Calculated properties

crystal; method; remark; result
surface reaction CH3N(CH)CH2* + O* ⟶ CH3N(CH)CH* + OH* on the Mo(110) slab; rev-vdW-DF2; -; "TS C···H distance (bond cleavage) 1.53 angstrom; TS H···O distance (bond formation) 1.23 angstrom; transition-state imaginary-mode wavenumber with immobile slab atoms, sign dropped 1456 cm^-1; Bader charge on the adsorbate in the transition state (net) -1.87 e; zero-point energy contribution to the forward activation barrier -0.13 eV"
gas-phase EI fragmentation HfH2Cl2 + e⁻ → [HfH2Cl]⁺ + Cl + 2e⁻; CCSD(T)//ωB97X-D3(BJ); not checked against measurements; thermochemical reaction threshold ΔE(0 K) 12.93 eV